{"formula": "HfZr2Ti", "sg": "I-4m2", "xc": "DFT-r2SCAN", "number of 5d electrons per hafnium atom in filled states": 3.0, "DOS-weighted average of E − EF over occupied Hf 5d states [eV]": -1.48, "number of 4d electrons per zirconium atom in filled states": 3.2, "DOS-weighted average of E − EF over occupied Zr 4d states [eV]": -1.47, "number of 3d electrons per titanium atom in filled states": 2.7, "DOS-weighted average of E − EF over occupied Ti 3d states [eV]": -1.15}
{"formula": "Cs2Se5", "sg": "C2/m", "xc": "DFT-HSE06", "theoretical band gap Eg [eV]": 1.6}
{"formula": "monoclinic Ba₂P₃Pt", "sg": "P2₁/c", "xc": "r2SCAN+rVV10", "average Bader volume per Ba atom [Å^3]": 26.1, "average Bader volume per Pt atom [Å^3]": 25.8, "average Bader volume per P atom [Å^3]": 23.8}
{"formula": "orthorhombic Ba₄Pd₃Si", "sg": "Pmm2", "xc": "DFT-r2SCAN", "average Bader volume per Ba atom [Å^3]": 30.8, "average Bader volume per Pd atom [Å^3]": 32.7, "average Bader volume per Si atom [Å^3]": 32.1}